Q: What does r²SCAN give for a tetragonal calcium nickel boride CaNi4B4(310) slab (space group P4_2/n) (non-spin-polarized)?
A: The γ_surf is 1.56 J m⁻².

Task: estimate the r²SCAN+rVV10 result for an orthorhombic KNO3(201) slab (space group Pmmn).
Answer: γ_surf 0.30 J m⁻²

Q: What does r²SCAN give for a monoclinic SrPb2Cd2S3F4(001) slab (space group C2) (remark: may be polar)?
A: The γ_surf is 1.63 J m⁻².

Task: estimate the r²SCAN result for a trigonal hafnium mercury boride HfHg2B(0001) slab (space group P-3m1).
Answer: γ_surf 0.48 J m⁻²